Computed values

W substituting for Ni at the Σ9 (221)[1-10] symmetric tilt grain boundary in CsCl-type NiAl, one solute atom per 0.74 nm² by r²SCAN (remark: not checked against measurements) => segregation energy from a substitutional site in bulk NiAl (negative if bound) (most stable site) -0.79 eV